Calculated properties

trigonal Pb2BaCs3Cl9 (No. 164) by r2SCAN+rVV10 => CBM effective mass 0.64 m_0